Simulation summary

orthorhombic SnTi2Sc in #63 by DFT (r2SCAN) → ωp 1.71 eV, RMS Fermi velocity 1.86 ×10⁵ m/s, electrical resistivity times electron MFP 38.3 ×10⁻¹⁶ Ω m², minimum plasma energy ħω_p 0.91 eV, ħω_p (max) 2.34 eV, resistivity–mean free path product along the best axis 21.2 ×10⁻¹⁶ Ω m²
Mn2O3 in P-1 by r2SCAN+U → average atomic basin volume of manganese from Bader analysis 8.3 Å³, average atomic basin volume of oxygen from Bader analysis 13.4 Å³